Pt$_9$AuSn$_2$ (P4/mmm, no. 123)
functional: r2SCAN meta-GGA
nearest neighbours (Pt–Sn): 2.79 Å
nearest neighbours (Pt–Pt): 2.82 Å
nearest neighbours (Pt–Au): 2.83 Å